We ran RPBE//rev-vdW-DF2 on CHOH_ad on the molybdenum (110) facet already bearing Cp ligands at a surface density of 2.3 nm⁻² (lateral cell area: 1.75 nm²) (remark: the same calculation in rev-vdW-DF2 missed its lab check on clean surfaces) and found that its E_form (ref. CH4(g), H2O(g), H2(g)) is 1.98 eV.
We ran GGA-PBEsol on Ag diffusion along the Σ7(321)[-111] STGB in fcc Au (remark: the same calculation in r2SCAN missed its lab check; may depend on the cell's width) and found that its activation energy in the easiest direction minus the bulk value is -0.37 eV and its lowest grain-boundary diffusion activation energy relative to bulk, including the segregation energy is -0.37 eV.
We ran r²SCAN+rVV10 on wurtzite Al0.67Sc0.33N with substitutional Mg on 6.25% of cations, charge-compensated by N vacancies on 2.08% of the N sublattice (no applied stress, one SQS realization with cell contents Al29Sc16Mg3N47, uniformly poled (one domain)) (remark: not checked against measurements) and found that its elastic stiffness C11 is 285 GPa, its elastic stiffness C12 is 142 GPa, its elastic stiffness C13 is 125 GPa, its elastic stiffness C33 is 181 GPa and its elastic stiffness C44 is 94 GPa.
When gaseous CH2FCH2F (name: 1,2-difluoroethane) is calculated with ωB97X-D3(BJ), the charge on each fluorine atom by Hirshfeld partitioning is -0.12 e and the sum of Hirshfeld atomic charges within each CH2 group is 0.12 e.
We ran optB88-vdW//rev-vdW-DF2 on the reaction cyclo[CH(SiH2)CHCHCHCH]* → cyclo[CH(SiH)CHCHCHCH]* + H* on Ni/Si-terminated NiSi(010) (axes b < a < c) (remark: not checked against measurements) and found that its ΔE_rxn (species adsorbed separately) is -0.22 eV.
When the reaction O-H* + HfCpCl3 → O-Hf(C5H5)Cl2* + HCl (HfCpCl3 = trichloro(cyclopentadienyl)hafnium) on hydroxylated (-111) surface of monoclinic ZrO2, with 4.5 bridging OH groups per nm² (slab cell with a surface area of 1.33 nm²) is calculated with optB88-vdW//r²SCAN+rVV10 (remark: r2SCAN+rVV10 missed its lab check on barriers; a higher saddle may lie on the way; an unconfirmed saddle; includes a rearrangement of the surface), the activation barrier relative to the adsorbed state is 1.37 eV.
We ran r²SCAN on r²SCAN+rVV10 geometries on a Si atom (bonded to O and 3 C) of intact adsorbed SiMe3(OMe) on HfO2 (amorphous, 6.7 surface OH per nm²) (surface coverage 0.84 nm⁻²) (remark: one small patch, and a learned potential made the glass) and found that its atoms-in-molecules (AIM) charge on Si in the ground state is 2.90 e, its Q_Bader of Si (final state, incl. core-hole charge) is 2.14 e and its increase in the adsorbate's Bader electron population with the core hole (an overestimate of the charge transfer) is 0.10.
We ran r²SCAN+rVV10 on polar Pca2₁ Hf0.5Zr0.5O2 containing Ga on 6.25% of cation sites together with compensating O-site vacancies on 1.56% of O sites ((111) film, 0% epitaxial strain, one Hf15Zr15Ga2O63 SQS supercell) and found that its O effective coordination number is 3.3 and its average length of bonds to O is 2.121 Å.
When RuCl4* + AlCl3* -> AlCl4* + RuCl3* on Al-terminated RuAl (100) is calculated with harmonic transition-state theory on RPBE//rev-vdW-DF2 (remark: close to its periodic image, so may depend on the cell's size), the log10 of the forward rate constant in site⁻¹ s⁻¹ at 200 °C and unit coverages is -1.3, the log10 of the forward rate constant in site⁻¹ s⁻¹ at 300 °C and unit coverages is 1.1 and the log10 of the forward rate constant in site⁻¹ s⁻¹ at 400 °C and unit coverages is 2.8.
When the attack of HF2⁻(aq) that breaks the Ga–O bond of Ga(OH)2(H2O)-OSi(OH)3 (a cluster representing gallium silicate) (microsolvated by 3 extra waters, 1 mol/L etchant, metal binds the entering ligand first) is calculated with ωB97M-V/SMD//B3LYP-D4 (remark: this method missed its lab check; the metal has fewer neighbors than in many solids, so may react far more easily than its film; the metal may hold too few waters; ωB97M-V's barriers on metals are below measured ones; forms with a further bridge, which can be much lower, were left out), the Gibbs free energy barrier at 25 °C (largest rise from the reactants or any preceding minimum) is 36.4 kJ/mol and the log10 of the Eyring rate constant per bond (s⁻¹) at 25 °C and 1 M etchant is 6.4.
When interstitial O in InGaZnO4 (P2/m) (Ga and Zn ordered in rows, charge -1, spin 1/2, about Cs symmetry, nucleus: Ga with 5 O at 1.82 to 2.09 Å, 3.35 Å from the atom with the most spin) is calculated with PBEsol on HSE06 geometries (remark: this charge is never the stable one; the state is in doubt; the isotropic part lacks core polarization), the Fermi contact term for ⁶⁹Ga is -46.5 MHz and the ⁶⁹Ga anisotropic hyperfine parameter b (A∥ = a + 2b) is 2.92 MHz.
We ran HSE06 on r²SCAN+rVV10 geometries on Al,Ta co-doped antipolar orthorhombic Pbca Hf0.5Zr0.5O2 with 3.12% Al and 3.12% Ta on the cation sites (stress-free, Hf15Zr15AlTaO64 SQS supercell, one configuration) (remark: not checked against measurements) and found that its energy above the polar orthorhombic phase (Pca2_1) is -3.0 meV per formula unit.
We ran r²SCAN+rVV10 on the reaction Si-Si + NH3 → Si-NH2 + H-Si of one molecule with one Si-Si bond in non-crystalline SiC hydrogenated to 42 at.% H (cell formula Si40C44H60) (at one 2.39 Å bond picked for a low transition state, with the attacked Si bonded to 2 C and 2 Si, and the leaving Si to 1 H, 2 C and 1 Si at angles of 98°, 116° and 116° to the bond) (remark: this method missed its lab check on reaction energies; the glass is a bond-switching model) and found that its reaction Gibbs energy at 25 °C and 1 bar partial pressure of each gas is 0.38 eV, its reaction Gibbs energy at 400 °C and 1 bar partial pressure of each gas is 0.97 eV and its reaction Gibbs energy at 900 °C and 1 bar partial pressure of each gas is 1.71 eV.
We ran r²SCAN-D4/SMD//B3LYP-D4 on the aqueous cleavage of the Si-O bond of Si(OH)2F-OSi(OH)3 (a cluster model of SiO2) by acid hydrolysis with H3O⁺ (3 further explicit waters, etchant at 1 mol/L, an alternative to the lowest path found, associative path) (remark: this method missed its lab check; probably too high, as the hydronium must stay beside the bond) and found that its Gibbs free energy barrier at 25 °C (largest rise from the reactants or any preceding minimum) is 73.9 kJ/mol.
We ran PBEsol on r²SCAN+rVV10 geometries on a freestanding (001)-oriented Hf0.5Zr0.5O2 thin film 4 cation layers thick, cut from the ferroelectric orthorhombic Pca2_1 phase (alternating hafnium and zirconium planes, polar c axis, lattice relaxed in the film plane, areas taken as cut, both faces bare and named by the polarization as cut) (remark: not checked against measurements; the film left that phase as it relaxed, and what it became depends on the search) and found that its slab energy in excess of the bulk crystal divided by the total area of both surfaces is 0.885 J/m2, its energy with respect to the bulk monoclinic (P21/c) phase is 420.9 meV per cation and its vacuum level (VL) offset of the +P face with respect to the −P face is 0.00 eV.
When F on C's site in 4H-SiC (P63mc) (4H polytype, hexagonal (h) C site, charge +1, F relaxed off the site, no free-carrier scattering, 1e20 defects/cm³, averaged over directions) is calculated with HSE06 (partly with r²SCAN force constants) + T-matrix and Boltzmann transport (remark: the same calculation in r2SCAN missed its lab check on dopants that give free carriers; the defect's scattering is probably a little low; from a small supercell, whose images affect the defect strongly), the lattice thermal conductivity at 300 K with defect scattering from force-constant changes only is 177 W m-1 K-1.
We ran PBE0-D3(BJ)//ωB97X-D3(BJ) on the reaction GaH2Cl(g) → GaH2(g) + Cl(g) (remark: not checked against measurements) and found that its 0 K bond dissociation energy is 4.51 eV.
When polar Pca2₁ Hf0.5Zr0.5O2 containing Tb on 12.5% of cation sites together with compensating O-site vacancies on 3.12% of O sites (stress-free, Hf14Zr14Tb4O62 SQS supercell, one configuration) is calculated with r²SCAN+rVV10 (remark: not checked against measurements), the ⟨ε_∞⟩ is 4.75.
We ran r²SCAN on PBEsol geometries on randomly distributed B interstitials in cubic Rh (Fm-3m, No. 225) (c = 2.9/100 per lattice site) and found that its approximate Rh share of the projected DOS at the Fermi level is 100 % and its approximate B share of the projected DOS at the Fermi level is 0.0 %.
When RuCl2(CO)3 adsorbed on Ru/Si-terminated CsCl-type RuSi(110) is calculated with detailed balance with unit sticking on optB88-vdW//rev-vdW-DF2 (remark: the same calculation in rev-vdW-DF2 missed its lab check on binding energies), the log₁₀ of the desorption rate coefficient in s⁻¹ at 200 °C is -14.1, the log₁₀ of the desorption rate coefficient in s⁻¹ at 300 °C is -8.4 and the log₁₀ of the desorption rate coefficient in s⁻¹ at 400 °C is -4.5.
When gaseous Zr(iPr)Cl2 (name: dichloro(isopropyl)zirconium) is calculated with ωB97M-V//ωB97X-D3(BJ) (remark: not checked against measurements; a ground state's spin is unsure; spin-contaminated), the AEA (anion rearranges) is 0.90 eV.
When WCl5 adsorbed on hydroxylated rutile SnO2(110), with 4.7 terminal OH and 4.7 bridging OH per nm² (coverage 0.78 per nm², intact) is calculated with r²SCAN+rVV10 (remark: the gap nearly closes, so it's sensitive to the cell and method; a bond of the surface opens), the minimum W-O distance between adsorbate W and surface O is 1.79 Å, the d_min(H···Cl) for O-H···Cl hydrogen bonds donated by the surface is 2.03 Å and the maximum change in W–Cl bond length upon adsorption is 0.151 Å.
When the gas-phase dissociative electron attachment e⁻ + TaCl3(NMe2) → TaCl3⁻ + NMe2 is calculated with PBE0-D3(BJ)//ωB97X-D3(BJ) (remark: not checked against measurements; a ground state's spin is unsure), the thermochemical reaction threshold ΔE(0 K) is 2.38 eV.
We ran LDA on P42/nmc tetragonal Hf0.75Zr0.25O2, Sr on 6.25% of cation sites, compensating O vacancies on 3.12% of O sites (stress-free, Hf23Zr7Sr2O62 SQS supercell, one configuration) (remark: not checked against measurements; the tetragonal cell is distorted, and is tetragonal only on average) and found that its ⟨ε_∞⟩ is 5.13.
When a pair of neutral Be and Sn atoms in vacuum (lowest state found, a positive value means Sn is the positive end of the dipole) is calculated with scalar-relativistic r²SCAN, the μ at 0.125 Å separation is -0.10 D, the μ at 0.15 Å separation is -0.10 D, the μ at 0.2 Å separation is 0.32 D, the μ at 0.25 Å separation is 0.46 D, the μ at 0.3 Å separation is 0.25 D and the μ at 0.35 Å separation is 0.05 D.
When BH2N(C(CH3)(NCH3))(CH3) adsorbed on Ni(111) is calculated with RPBE//rev-vdW-DF2 (remark: the same calculation in rev-vdW-DF2 missed its lab check), the E_ads (negative if bound) is -0.52 eV and the ΔE_form (ref. BH3(g), NH3(g), CH4(g), H2(g)) is 3.53 eV.
When the reaction C4H7O2* + H* → C3H8 + CO2* at a full inhibitor layer of butanoic acid (bound by nPrCOOH + NH2* → C4H7O2* + NH3; 4.3 per nm²) on NH2/NH-terminated amorphous Si3N4 (4.3 NH2/nm², 4.3 NH/nm²) (slab cell with a surface area of 1.16 nm²) is calculated with transition-state theory on rev-vdW-DF2//r²SCAN+rVV10 (remark: r2SCAN+rVV10 missed its lab check on layers' densities and losses; its edge-sharing tetrahedra may be unusually reactive; one patch of a glass that a learned potential made; the loss may only thin the layer; the slab has a lower form), the log10 of the net rate per site in s⁻¹ at 150 °C, ignoring competing reactions is -25.9, the log10 of the net rate per site in s⁻¹ at 250 °C, ignoring competing reactions is -18.4, the log10 of the net rate per site in s⁻¹ at 350 °C, ignoring competing reactions is -13.3 and the log10 of the net rate per site in s⁻¹ at 450 °C, ignoring competing reactions is -9.7.
We ran HSE06 on self-trapped holes (a peroxide at charge +2) in amorphous In-Ga-Zn oxide (In:Ga:Zn = 1:3:6) (on atoms within a few Å of an O site at the top of the valence band, originally bonded to Zn at 1.95 Å, Zn at 1.96 Å, Zn at 2.04 Å, Zn at 2.06 Å) (remark: a learned potential made the glass; not checked against measurements, and a related check on crystals missed; one site in one model) and found that its trap depth E_c − E_t (2+/0) is 2.17 eV and its trap level E_t − E_v (2+/0) is 0.45 eV.
We ran RPBE on fcc Cu Σ11 (113)[1-10] symmetric tilt grain boundary containing H solute (1 solute atom per 0.85 nm²) (remark: only its sign in r2SCAN was checked against measurements) and found that its Rice-Wang ΔW_sep per solute, no solute migration to a better surface site after cleavage (< 0 embrittling) is -0.57 eV.
When hydrolytic cleavage of the silicon–nitrogen bond of the SiCN model compound Si(CH2SiH3)(OH)2-NHSiH3 by H3O⁺ in aqueous acid (extra explicit waters: 3, etchant: 1 M, mechanism: associative, path: alternative to the lowest found) is calculated with r²SCAN-D4/SMD//B3LYP-D4 (remark: this method missed its lab check; ωB97M-V's Si-N barriers are far below those from measured etch rates), the Gibbs free energy barrier at 25 °C (largest rise from the reactants or any preceding minimum) is 41.4 kJ/mol.
We ran HSE06 on r²SCAN geometries on an In atom (bonded to 6 O at 2.04 to 2.33 Å) in amorphous multicomponent oxide with In, Ga and Zn cations in a mole ratio of 4:1:1 (defect-free, melt-quenched sample 2) (remark: such values missed their lab check, which had only other elements; a learned potential made the glass; the sign means little, as η is near 1) and found that its ¹¹⁵In nuclear quadrupole coupling constant (C_Q) is -149 MHz.
When Ir(CH2CHCH)(CO)3 adsorbed on Ir(211) is calculated with optB88-vdW//rev-vdW-DF2 (remark: the same calculation in rev-vdW-DF2 missed its lab check; some starts fell apart, so it may be short-lived), the energy of formation from Ir(s), CH4(g), H2O(g) and H2(g) is 5.25 eV.